{"compound": "Ir", "space_group": "Fm-3m", "system": "free-standing 0.44 nm diameter [111] nanowire, 7 atoms per repeat", "method": "r²SCAN", "remark": "not checked against measurements; magnetic here, unlike the bulk, perhaps spuriously", "formation energy per atom relative to the parent bulk crystal at 0 K [eV per atom]": 2.721, "excess energy per unit nominal surface area at 0 K [J/m2]": 3.33}
{"compound": "antipolar o-HfO2 (Pbca)", "system": "clamped to the polar phase's (001) plane at +1% biaxial strain, in its own lowest orientation", "method": "r2SCAN+rVV10", "remark": "not checked against measurements", "minimum pseudocubic lattice parameter [Å]": 4.956, "intermediate edge length of the pseudocubic cell [Å]": 5.069, "longest cell edge in the pseudocubic setting [Å]": 5.283}
{"compound": "zinc blende indium phosphide", "space_group": "F-43m", "system": "Pd incorporated on the In sublattice (Pd_In)", "method": "r2SCAN+rVV10 with HSE06 band edges", "remark": "such peaks were too low in GaN", "peak emission energy E_em for hole capture at charge -1 (if radiative) [eV]": 0.64}
{"compound": "vapor-phase elimination of atomic H from CH2CHO to give CHCHO", "system": "parent molecule: vinoxy radical", "method": "ωB97M-V//ωB97X-D3(BJ)", "remark": "not checked against measurements; a species has a lower, rearranged form", "dissociation energy at 0 K [eV]": 4.70}
{"compound": "SiO2 on (001) silicon (model 3)", "system": "Si atom (bonded to 3 Si at 2.35 to 2.39 Å; 3.7 Å from the defect's centre; 8.9 Å into the Si from the interface) at a Si vacancy (charge -2; 8.8 Å into the Si from the interface) in a stack", "method": "HSE06 ΔSCF", "remark": "atoms' shifts narrowly missed their lab check; one small model of the interface; the carrier is trapped on other atoms nearby; the frozen core made Si's shifts 12% too large in test molecules; not converged with the cell's size", "Si 2p XPS chemical shift from the mean binding energy inside the defect-free silicon [eV]": -1.37}
{"compound": "hydroxylated monoclinic ZrO2(-111), with 4.5 bridging OH per nm²", "system": "reaction Hf(OtBu)4 → Hf(OtBu)3* + OtBu* (Hf(OtBu)4 = tetrakis(tert-butoxo)hafnium), 1.33 nm² cell", "method": "optB88-vdW//r2SCAN+rVV10", "remark": "r2SCAN+rVV10 missed its lab check on barriers; a lower path may exist; crowded by its periodic images; includes a rearrangement of the surface; the saddle may be that of another motion", "activation energy from the adsorbed state [eV]": 1.05}
{"compound": "Hf0.5Zr0.5O2:Zn (Pca2₁, 3.12% cation-site substitution, 1.56% of O sites vacant for charge balance)", "system": "(111) film at -2% biaxial strain, one quasi-random Zr16Hf15ZnO63 cell, single domain, axis 1 the long one and 3 along the polarization as counted from fluorite", "method": "LDA", "remark": "not checked against measurements", "C11 [GPa]": 428, "C22 [GPa]": 401, "C33 [GPa]": 379, "C23 [GPa]": 140, "C13 [GPa]": 147, "C12 [GPa]": 183}
{"compound": "gas-phase ion-pair formation e⁻ + MoO(NMe2)2 → MoO(NMe2)⁺ + NMe2⁻ + e⁻", "method": "r2SCAN-D4//ωB97X-D3(BJ)", "remark": "not checked against measurements", "reaction threshold energy from thermochemistry at 0 K [eV]": 9.90}